hybrid DFT (HSE06) gives a (010) film of TaMoSi (approximately 12 Å in thickness, {100}-oriented in the parent tetragonal frame, titanium in place of the outermost tantalum) a calculated band gap of 0.0 eV.
hybrid DFT (HSE06) gives the (100) SrScSn surface (P4/nmm, no. 129) (11.9 Å slab) a calculated band gap of 0.0 eV.